{"compound": "lanthanum-doped tetragonal ZrO2 (P42/nmc), 6.25% of cation sites, with O vacancies on 1.56% (compensating) plus 1.56% (uncompensated) of O sites", "system": "stress-free, Zr30La2O62 SQS supercell, one configuration", "method": "r²SCAN+rVV10", "average dynamical charge of La, Born (transverse) [e]": 4.24, "average dynamical charge of Zr, Born (transverse) [e]": 5.36, "average dynamical charge of O, Born (transverse) [e]": -2.73}
{"compound": "polar orthorhombic (Pca21) ZrO2 with La on 3.12% of the cation sites and Nb on 3.12% of the cation sites", "system": "stress-free, one quasi-random Zr30LaNbO64 cell", "method": "r²SCAN+rVV10", "average dynamical charge of La, Born (transverse) [e]": 4.37, "average dynamical charge of Zr, Born (transverse) [e]": 5.39, "average dynamical charge of Nb, Born (transverse) [e]": 6.24, "average dynamical charge of O, Born (transverse) [e]": -2.69}
{"compound": "tetragonal (P42/nmc) ZrO2 with La on 12.5% of the cation sites and compensating vacancies on 3.12% of the O sites, with the dopants clustered on neighbouring sites", "system": "unstrained Zr28La4O62 supercell", "method": "r²SCAN+rVV10", "remark": "the tetragonal cell is distorted, and is tetragonal only on average; the atoms moved further after the cell was relaxed, which leaves some stress", "average dynamical charge of La, Born (transverse) [e]": 4.21, "average dynamical charge of Zr, Born (transverse) [e]": 5.39, "average dynamical charge of O, Born (transverse) [e]": -2.71}
{"compound": "P21/c monoclinic phase of ZrO2 with La dopants on 6.25% of cation sites and W co-dopants on 3.12%", "system": "stress-free, Zr29La2WO64 SQS supercell, one configuration", "method": "r²SCAN+rVV10", "average dynamical charge of La, Born (transverse) [e]": 4.35, "average dynamical charge of Zr, Born (transverse) [e]": 5.33, "average dynamical charge of W, Born (transverse) [e]": 6.72, "average dynamical charge of O, Born (transverse) [e]": -2.66}
{"compound": "tetragonal (P42/nmc) Hf0.5Zr0.5O2 with La on 3.12% of the cation sites and F on 1.56% of the anion sites", "system": "stress-free, one quasi-random Zr16Hf15LaO63F cell", "method": "r²SCAN+rVV10", "average dynamical charge of La, Born (transverse) [e]": 4.21, "average dynamical charge of Hf, Born (transverse) [e]": 5.30, "average dynamical charge of Zr, Born (transverse) [e]": 5.39, "average dynamical charge of O, Born (transverse) [e]": -2.67, "average dynamical charge of F, Born (transverse) [e]": -1.62}
{"compound": "monoclinic (P21/c) HfO2 with La on 3.12% of the cation sites, Gd on 3.12% of the cation sites and compensating vacancies on 1.56% of the O sites", "system": "stress-free, one quasi-random Hf30LaGdO63 cell", "method": "r²SCAN+rVV10", "average dynamical charge of La, Born (transverse) [e]": 4.32, "average dynamical charge of Hf, Born (transverse) [e]": 5.12, "average dynamical charge of Gd, Born (transverse) [e]": 3.97, "average dynamical charge of O, Born (transverse) [e]": -2.57}
{"compound": "Pca21-phase ZrO2 doped with 3.12% La and 3.12% Gd (cation-site basis) and containing 1.56% compensating O vacancies (O-site basis)", "system": "stress-free, Zr30LaGdO63 SQS supercell, one configuration", "method": "r²SCAN+rVV10", "average dynamical charge of La, Born (transverse) [e]": 4.26, "average dynamical charge of Zr, Born (transverse) [e]": 5.35, "average dynamical charge of Gd, Born (transverse) [e]": 4.06, "average dynamical charge of O, Born (transverse) [e]": -2.68}
{"compound": "tetragonal P42/nmc phase of ZrO2 with La (3.12% of cation sites) and Al (3.12% of cation sites), charge-balanced by vacancies on 1.56% of the O sublattice", "system": "stress-free, Zr30LaAlO63 SQS supercell, one configuration", "method": "r²SCAN+rVV10", "average dynamical charge of La, Born (transverse) [e]": 4.24, "average dynamical charge of Zr, Born (transverse) [e]": 5.40, "average dynamical charge of Al, Born (transverse) [e]": 3.19, "average dynamical charge of O, Born (transverse) [e]": -2.69}
{"compound": "polar orthorhombic (Pca21) ZrO2 with La on 6.25% of the cation sites and Ta on 6.25% of the cation sites", "system": "stress-free, one quasi-random Zr28La2Ta2O64 cell", "method": "r²SCAN+rVV10", "average dynamical charge of La, Born (transverse) [e]": 4.36, "average dynamical charge of Zr, Born (transverse) [e]": 5.39, "average dynamical charge of Ta, Born (transverse) [e]": 6.29, "average dynamical charge of O, Born (transverse) [e]": -2.69}
{"compound": "La-doped polar orthorhombic (Pca2_1) ZrO2 with La on 6.25% of cation sites, compensating vacancies on 1.56% and uncompensated vacancies on 3.12% of the O sites", "system": "stress-free, Zr30La2O61 SQS supercell, one configuration", "method": "r²SCAN+rVV10", "remark": "the gap is narrow, which makes responses unsure", "average dynamical charge of La, Born (transverse) [e]": 4.05, "average dynamical charge of Zr, Born (transverse) [e]": 5.27, "average dynamical charge of O, Born (transverse) [e]": -2.73}
{"compound": "ZrO2 with the monoclinic P21/c structure, La acceptors on 6.25% of the cation sublattice, O-site vacancies (1.56%) providing charge compensation", "system": "0% biaxial strain relative to the polar phase's (111) plane, lowest-energy orientation for this phase, one Zr30La2O63 SQS cell", "method": "r²SCAN+rVV10", "remark": "the monoclinic phase is strongly distorted", "average dynamical charge of La, Born (transverse) [e]": 4.36, "average dynamical charge of Zr, Born (transverse) [e]": 5.30, "average dynamical charge of O, Born (transverse) [e]": -2.66}
{"compound": "m-Hf0.5Zr0.5O2 (space group P21/c) with substitutional La at 12.5% and Ce at 6.25% of cation sites plus charge-compensating vacancies at 3.12% of O sites", "system": "stress-free, Hf13Zr13La4Ce2O62 SQS supercell, one configuration", "method": "r²SCAN+rVV10", "average dynamical charge of La, Born (transverse) [e]": 4.29, "average dynamical charge of Hf, Born (transverse) [e]": 5.11, "average dynamical charge of Zr, Born (transverse) [e]": 5.26, "average dynamical charge of Ce, Born (transverse) [e]": 5.35, "average dynamical charge of O, Born (transverse) [e]": -2.62}
{"compound": "P42/nmc-phase ZrO2 whose cation sites are 3.12% La and whose anion sites are 1.56% F", "system": "stress-free, Zr31LaO63F SQS supercell, one configuration", "method": "r²SCAN+rVV10", "average dynamical charge of La, Born (transverse) [e]": 4.23, "average dynamical charge of Zr, Born (transverse) [e]": 5.43, "average dynamical charge of O, Born (transverse) [e]": -2.71, "average dynamical charge of F, Born (transverse) [e]": -1.63}
{"compound": "P21/c monoclinic phase of HfO2 with La dopants on 6.25% of cation sites and Ta co-dopants on 6.25%", "system": "-2% biaxial strain relative to the polar phase's (001) plane, lowest-energy orientation for this phase, one Hf28La2Ta2O64 SQS cell", "method": "r²SCAN+rVV10", "average dynamical charge of La, Born (transverse) [e]": 4.35, "average dynamical charge of Hf, Born (transverse) [e]": 5.18, "average dynamical charge of Ta, Born (transverse) [e]": 6.23, "average dynamical charge of O, Born (transverse) [e]": -2.60}
{"compound": "P21/c monoclinic phase of Hf0.5Zr0.5O2 with La dopants on 6.25% of cation sites and P co-dopants on 6.25%", "system": "stress-free, Hf14Zr14La2P2O64 SQS supercell, one configuration", "method": "r²SCAN+rVV10", "average dynamical charge of La, Born (transverse) [e]": 4.31, "average dynamical charge of Hf, Born (transverse) [e]": 5.15, "average dynamical charge of Zr, Born (transverse) [e]": 5.24, "average dynamical charge of P, Born (transverse) [e]": 4.08, "average dynamical charge of O, Born (transverse) [e]": -2.53}
{"compound": "Pca21-phase Hf0.5Zr0.5O2 doped with 6.25% La and 6.25% Al (cation-site basis) and containing 3.12% compensating O vacancies (O-site basis)", "system": "stress-free, Hf14Zr14La2Al2O62 SQS supercell, one configuration", "method": "r²SCAN+rVV10", "remark": "the polar phase is strongly distorted", "average dynamical charge of La, Born (transverse) [e]": 4.22, "average dynamical charge of Hf, Born (transverse) [e]": 5.14, "average dynamical charge of Zr, Born (transverse) [e]": 5.27, "average dynamical charge of Al, Born (transverse) [e]": 3.35, "average dynamical charge of O, Born (transverse) [e]": -2.60}
{"compound": "polar Pca2₁ Hf0.5Zr0.5O2 containing La on 6.25% of cation sites together with compensating O-site vacancies on 1.56% of O sites", "system": "(111)-oriented film at -2% biaxial strain, single Hf15Zr15La2O63 special quasirandom structure", "method": "r²SCAN+rVV10", "average dynamical charge of La, Born (transverse) [e]": 4.32, "average dynamical charge of Hf, Born (transverse) [e]": 5.23, "average dynamical charge of Zr, Born (transverse) [e]": 5.29, "average dynamical charge of O, Born (transverse) [e]": -2.64}
{"compound": "polar Pca2₁ HfO2 containing La on 6.25% of cation sites together with compensating O-site vacancies on 1.56% of O sites", "system": "(001)-oriented film at -3% biaxial strain, single Hf30La2O63 special quasirandom structure", "method": "r²SCAN+rVV10", "average dynamical charge of La, Born (transverse) [e]": 4.34, "average dynamical charge of Hf, Born (transverse) [e]": 5.18, "average dynamical charge of O, Born (transverse) [e]": -2.61}
{"compound": "monoclinic (P21/c) ZrO2 with La on 6.25% of the cation sites and Mo on 3.12% of the cation sites", "system": "stress-free, one quasi-random Zr29La2MoO64 cell", "method": "r²SCAN+rVV10", "average dynamical charge of La, Born (transverse) [e]": 4.35, "average dynamical charge of Zr, Born (transverse) [e]": 5.34, "average dynamical charge of Mo, Born (transverse) [e]": 6.34, "average dynamical charge of O, Born (transverse) [e]": -2.65}
{"compound": "Pca21-phase HfO2 doped with 6.25% La and 6.25% Al (cation-site basis) and containing 3.12% compensating O vacancies (O-site basis)", "system": "stress-free, Hf28La2Al2O62 SQS supercell, one configuration", "method": "r²SCAN+rVV10", "remark": "the polar phase is strongly distorted", "average dynamical charge of La, Born (transverse) [e]": 4.22, "average dynamical charge of Hf, Born (transverse) [e]": 5.12, "average dynamical charge of Al, Born (transverse) [e]": 3.34, "average dynamical charge of O, Born (transverse) [e]": -2.56}
{"compound": "m-Hf0.5Zr0.5O2 (space group P21/c) with substitutional La at 6.25% and Ti at 3.12% of cation sites plus charge-compensating vacancies at 1.56% of O sites", "system": "stress-free, Zr15Hf14La2TiO63 SQS supercell, one configuration", "method": "r²SCAN+rVV10", "average dynamical charge of La, Born (transverse) [e]": 4.31, "average dynamical charge of Hf, Born (transverse) [e]": 5.16, "average dynamical charge of Zr, Born (transverse) [e]": 5.26, "average dynamical charge of Ti, Born (transverse) [e]": 4.74, "average dynamical charge of O, Born (transverse) [e]": -2.61}
{"compound": "m-Hf0.5Zr0.5O2 (space group P21/c) with substitutional La at 6.25% and Ce at 3.12% of cation sites plus charge-compensating vacancies at 1.56% of O sites", "system": "stress-free, Zr15Hf14La2CeO63 SQS supercell, one configuration", "method": "r²SCAN+rVV10", "average dynamical charge of La, Born (transverse) [e]": 4.29, "average dynamical charge of Hf, Born (transverse) [e]": 5.18, "average dynamical charge of Zr, Born (transverse) [e]": 5.26, "average dynamical charge of Ce, Born (transverse) [e]": 5.47, "average dynamical charge of O, Born (transverse) [e]": -2.63}
{"compound": "(La, Nb)-codoped t-ZrO2 (P42/nmc) with dopants on 6.25% and 6.25% of cation sites, respectively", "system": "-2% biaxial strain relative to the polar phase's (001) plane, lowest-energy orientation for this phase, one Zr28La2Nb2O64 SQS cell", "method": "r²SCAN+rVV10", "average dynamical charge of La, Born (transverse) [e]": 4.29, "average dynamical charge of Zr, Born (transverse) [e]": 5.46, "average dynamical charge of Nb, Born (transverse) [e]": 6.08, "average dynamical charge of O, Born (transverse) [e]": -2.71}
{"compound": "tetragonal (P42/nmc) HfO2 with La on 12.5% of the cation sites and compensating vacancies on 3.12% of the O sites", "system": "clamped to the polar phase's (111) plane at +2% biaxial strain, in its own lowest orientation, one quasi-random Hf28La4O62 cell", "method": "r²SCAN+rVV10", "remark": "the tetragonal cell is distorted, and is tetragonal only on average", "average dynamical charge of La, Born (transverse) [e]": 4.22, "average dynamical charge of Hf, Born (transverse) [e]": 5.16, "average dynamical charge of O, Born (transverse) [e]": -2.60}
{"compound": "polar Pca2₁ Hf0.5Zr0.5O2 containing La on 12.5% of cation sites together with compensating O-site vacancies on 3.12% of O sites", "system": "(111)-oriented film at 0% biaxial strain, single Hf14Zr14La4O62 special quasirandom structure", "method": "r²SCAN+rVV10", "average dynamical charge of La, Born (transverse) [e]": 4.26, "average dynamical charge of Hf, Born (transverse) [e]": 5.25, "average dynamical charge of Zr, Born (transverse) [e]": 5.24, "average dynamical charge of O, Born (transverse) [e]": -2.64}
{"compound": "monoclinic (P21/c) HfO2 with La on 3.12% of cation sites and F on 1.56% of anion sites", "system": "stress-free, Hf31LaO63F SQS supercell, one configuration", "method": "r²SCAN+rVV10", "average dynamical charge of La, Born (transverse) [e]": 4.30, "average dynamical charge of Hf, Born (transverse) [e]": 5.13, "average dynamical charge of O, Born (transverse) [e]": -2.57, "average dynamical charge of F, Born (transverse) [e]": -1.56}
{"compound": "P21/c monoclinic phase of HfO2 with La dopants on 6.25% of cation sites and Nb co-dopants on 6.25%", "system": "0% biaxial strain relative to the polar phase's (001) plane, lowest-energy orientation for this phase, one Hf28La2Nb2O64 SQS cell", "method": "r²SCAN+rVV10", "average dynamical charge of La, Born (transverse) [e]": 4.33, "average dynamical charge of Hf, Born (transverse) [e]": 5.18, "average dynamical charge of Nb, Born (transverse) [e]": 6.19, "average dynamical charge of O, Born (transverse) [e]": -2.59}
{"compound": "Pca21-phase Hf0.5Zr0.5O2 doped with 6.25% La and 3.12% Si (cation-site basis) and containing 1.56% compensating O vacancies (O-site basis)", "system": "stress-free, Zr15Hf14La2SiO63 SQS supercell, one configuration", "method": "r²SCAN+rVV10", "average dynamical charge of La, Born (transverse) [e]": 4.30, "average dynamical charge of Hf, Born (transverse) [e]": 5.20, "average dynamical charge of Zr, Born (transverse) [e]": 5.31, "average dynamical charge of Si, Born (transverse) [e]": 3.61, "average dynamical charge of O, Born (transverse) [e]": -2.62}
{"compound": "P21/c monoclinic phase of Hf0.5Zr0.5O2 with La dopants on 3.12% of cation sites and Ta co-dopants on 3.12%", "system": "stress-free, Hf15Zr15LaTaO64 SQS supercell, one configuration", "method": "r²SCAN+rVV10", "average dynamical charge of La, Born (transverse) [e]": 4.30, "average dynamical charge of Hf, Born (transverse) [e]": 5.20, "average dynamical charge of Zr, Born (transverse) [e]": 5.26, "average dynamical charge of Ta, Born (transverse) [e]": 6.27, "average dynamical charge of O, Born (transverse) [e]": -2.62}
{"compound": "monoclinic (P21/c) HfO2 with La on 3.12% of the cation sites and Nb on 3.12% of the cation sites", "system": "stress-free, one quasi-random Hf30LaNbO64 cell", "method": "r²SCAN+rVV10", "average dynamical charge of La, Born (transverse) [e]": 4.30, "average dynamical charge of Hf, Born (transverse) [e]": 5.16, "average dynamical charge of Nb, Born (transverse) [e]": 6.15, "average dynamical charge of O, Born (transverse) [e]": -2.58}
{"compound": "m-HfO2 (space group P21/c) with substitutional La at 6.25% and Y at 6.25% of cation sites plus charge-compensating vacancies at 3.12% of O sites", "system": "stress-free, Hf28La2Y2O62 SQS supercell, one configuration", "method": "r²SCAN+rVV10", "average dynamical charge of La, Born (transverse) [e]": 4.25, "average dynamical charge of Hf, Born (transverse) [e]": 5.09, "average dynamical charge of Y, Born (transverse) [e]": 3.97, "average dynamical charge of O, Born (transverse) [e]": -2.56}
{"compound": "(La, Mo)-codoped t-HfO2 (P42/nmc) with dopants on 6.25% and 3.12% of cation sites, respectively", "system": "stress-free, Hf29La2MoO64 SQS supercell, one configuration", "method": "r²SCAN+rVV10", "remark": "the tetragonal cell is distorted, and is tetragonal only on average", "average dynamical charge of La, Born (transverse) [e]": 4.28, "average dynamical charge of Hf, Born (transverse) [e]": 5.27, "average dynamical charge of Mo, Born (transverse) [e]": 6.30, "average dynamical charge of O, Born (transverse) [e]": -2.62}